We ran r²SCAN on intermetallic RhCu₃ [Cmmm] and found that its electronic density of states near the Fermi level (within about 0.2 eV) is 0.683 states/eV per atom, its average v_F is 4.052 10⁵ m/s, its direction-averaged Drude plasma frequency is 6.023 eV and its directionally averaged resistivity–mean free path product is 7.194 10⁻¹⁶ Ω m².
We ran LDA on the scandium hafnium sulfide ScHfS [P4/nmm] and found that its electronic density of states near the Fermi level (within about 0.2 eV) is 0.755 states/eV per atom.
We ran r2SCAN+D3(BJ) on Cu2Ga3 [P-3m1] (+2.25% uniaxial strain along [0001], other dimensions held) and found that its electronic density of states near the Fermi level (within about 0.2 eV) is 0.348 states/eV per atom.
We ran WC on the strontium ruthenium gold silicide Sr₂RuAuSi₂ [P4̄m2] and found that its electronic density of states near the Fermi level (within about 0.2 eV) is 0.409 states/eV per atom.